LAK on r2SCAN geometries gives an In atom (bonded to 6 O; to 5 O without the defect; 3.36 Å from the defect) at an O vacancy (charge +2; the missing O was bonded to 1 In, 1 Ga and 1 Zn; nearest metals Zn at 2.0 Å, Ga at 2.3 Å, In at 2.5 Å, Ga at 3.1 Å and Ga at 3.3 Å) in amorphous form of InGaZnO4 (remark: such values missed their lab check, which had only other elements; a learned potential made the glass) a quadrupole coupling C_Q of ¹¹⁵In of 122 MHz.